formula; space group; case; method; remark; substitution energy [eV]
PtSr2NSb; P4/mmm, tetragonal; Pb atom occupying a Sb lattice site (PbSb), 1 in every 6 substituted; PBEsol; -; 1.0
Y2La2Ge2O; I4/mmm, tetragonal; N atom occupying an O lattice site (NO), 1 in every 5 substituted; MACE-MPA-0 (machine-learned potential); -; 2.7
Ga4As3Sb; Cm; Te substituting for Sb (site 2 of 2), 1 in 6; PBEsol; doubtful; 0.1
rock-salt HfC; Fm-3m; Sn substituting for Hf, 1 in 16; PBEsol; -; 6.0
ZnNi2V; P4/mmm, tetragonal; Hg atom occupying a Zn lattice site (Hg_Zn), 1 in every 8 substituted; AM05; doubtful: it includes the strain energy of another functional's geometry; 1.3
Ga6InP7; R3m, rhombohedral; Al atom occupying a Ga lattice site (AlGa) (site 1 of 6), 1 in every 18 substituted; LDA; doubtful: it includes the strain energy of another functional's geometry; -0.4
Au7Rh; Fm-3m, cubic; Ag atom occupying an Au lattice site (AgAu) (next to 12 Au), 1 in every 28 substituted; HSE06; -; -0.3
B2 RuV; Pm-3m, cubic; Hf atom occupying a vanadium lattice site (Hf_V), 1 in every 16 substituted; HSE06; doubtful: it includes the strain energy of another functional's geometry; -0.6